Calculated properties

* HgCdS2 (C2/c): r²SCAN high-frequency dielectric constant 6.89
* double perovskite Cs2NaScCl6: r²SCAN high-frequency dielectric constant 2.85
* monoclinic LiY2AgO4 (#5): r²SCAN high-frequency dielectric constant 4.27, frequency of the lowest Γ-point optical mode -14 cm⁻¹, highest optical phonon frequency for q → 0 including the nonanalytic term 580 cm⁻¹
* triclinic LiICl4 (#2): r²SCAN high-frequency dielectric constant 4.14
* rhombohedral ScAlCO (#166): r²SCAN high-frequency dielectric constant 7.83, frequency of the lowest-lying optical mode 136 cm⁻¹, highest optical phonon frequency for q → 0 including the nonanalytic term 784 cm⁻¹, maximum refractive index n over all polarization directions 2.89, largest principal Born effective charge of Sc 5.31 e
* AgAuS (Cmcm): r²SCAN high-frequency dielectric constant 8.79, frequency of the lowest Γ-point optical mode 12 cm⁻¹, highest optical phonon frequency for q → 0 including the nonanalytic term 348 cm⁻¹
* rhombohedral NaPF6 (#166): r²SCAN high-frequency dielectric constant 1.86, frequency of the lowest-lying optical mode -56 cm⁻¹, highest optical phonon frequency for q → 0 including the nonanalytic term 926 cm⁻¹
* monoclinic BiCdO2I (#11): r²SCAN high-frequency dielectric constant 5.23